Sc2MnCo3 in P63/mmc, No. 194 / DFT-r2SCAN / L* value 80 / a* coordinate in CIELAB color space -1 / yellowness (b*) 2 / chroma (C*_ab) 2
Sr2Mg3Pd4 in Cmce / DFT-r2SCAN / L* value 80 / a* coordinate in CIELAB color space 1 / yellowness (b*) 7 / chroma (C*_ab) 7
Au4SnSb3 in Pm-3m, No. 221 / DFT-r2SCAN / L* value 92 / a* coordinate in CIELAB color space 0.00 / yellowness (b*) -1 / chroma (C*_ab) 1
YHfGe4 in Amm2 / DFT-r2SCAN / L* value 78 / a* coordinate in CIELAB color space 2 / yellowness (b*) 2 / chroma (C*_ab) 3
Ca2ZnIn2 in C2/m / DFT-r2SCAN / L* value 81 / a* coordinate in CIELAB color space -1 / yellowness (b*) 6 / chroma (C*_ab) 7
La2Pt3AlSi4 in P-4m2 / DFT-r2SCAN / L* value 73 / a* coordinate in CIELAB color space 0.00 / yellowness (b*) 0.00 / chroma (C*_ab) 1
ordered Hf1.5Ti0.5CSe in P3m1, No. 156 / DFT-r2SCAN / L* value 71 / a* coordinate in CIELAB color space 6 / yellowness (b*) 11 / chroma (C*_ab) 12
Ti2CuSn in P4/mmm, No. 123 / DFT-r2SCAN / L* value 75 / a* coordinate in CIELAB color space 0.00 / yellowness (b*) 1 / chroma (C*_ab) 1
Sr2PtSn6 in Amm2, No. 38 / DFT-r2SCAN / L* value 79 / a* coordinate in CIELAB color space 2 / yellowness (b*) 5 / chroma (C*_ab) 5
Ag12InAl3 in P4/mmm / DFT-r2SCAN / L* value 91 / a* coordinate in CIELAB color space -1 / yellowness (b*) 10 / chroma (C*_ab) 10
LaCoPO in P4/nmm, No. 129 / DFT-r2SCAN / L* value 64 / a* coordinate in CIELAB color space 3 / yellowness (b*) 8 / chroma (C*_ab) 8
MgPtAs in F-43m, No. 216 / DFT-r2SCAN / L* value 64 / a* coordinate in CIELAB color space 12 / yellowness (b*) 0.00 / chroma (C*_ab) 12
ordered CaZn2Ge0.5Si1.5 in P-4m2, No. 115 / DFT-r2SCAN / L* value 75 / a* coordinate in CIELAB color space 1 / yellowness (b*) -7 / chroma (C*_ab) 7
SrCaZn in P4/nmm / DFT-r2SCAN / L* value 88 / a* coordinate in CIELAB color space -4 / yellowness (b*) 19 / chroma (C*_ab) 20
ordered Hf0.5Zr0.5Pd3 in P63/mmc, No. 194 / DFT-r2SCAN / L* value 81 / a* coordinate in CIELAB color space -3 / yellowness (b*) -3 / chroma (C*_ab) 4
TaNb3Mo in P-1, No. 2 / DFT-r2SCAN / L* value 79 / a* coordinate in CIELAB color space 2 / yellowness (b*) 0.00 / chroma (C*_ab) 2